Simulation summary

DFT-LDA gives MgZn3Se2Te2 (space group P3m1, #156) (remark: doubtful: it includes the strain energy of another functional's geometry) an energy of formation of -0.53 eV per atom.